DFT results

According to HSE, a (11-20) slab of YAgSe2 (P-3m1, #164) (16.1 Å thin film) has a mean nearest-neighbour distance of 2.741 angstrom, a vertical distance between the film's topmost and bottommost nuclei of 14.73 angstrom and a shortest interatomic contact of 2.595 angstrom.
According to LDA, K2CdGeSe2S2 (C2) (remark: doubtful: it includes the strain energy of another functional's geometry) has an excess enthalpy over a mechanical mixture of I-42m K2CdGeSe4 and I-42m K2CdGeS4 of 5.565 meV atom⁻¹.
According to r²SCAN+rVV10, neutral Mo on the W site in WMoRh2 (I4/mmm, #139) (32-atom cell, μ_i = μ_i(pure element)) (remark: doubtful: it includes the strain energy of another functional's geometry) has a defect formation enthalpy ΔH_f of -0.03 eV.
At the r²SCAN level, Sc10FeRu (P-1, #2) shows an average distance from Ru to its 8 nearest neighbors of 2.744 angstrom.